Sc₄Cr₂Al₃C₃ in C2/c; DFT (r2SCAN); states at the Fermi level per eV per atom of its element (Sc 3d): 0.37; states at the Fermi level per eV per atom of its element (Cr 3d): 0.70; states at the Fermi level per eV per atom of its element (Al 3p): 0.23; states at the Fermi level per eV per atom of its element (C 2p): 0.10
Ba₃In₂Ge₂ in Immm; hybrid DFT (HSE06); calculated band gap: 0.00 eV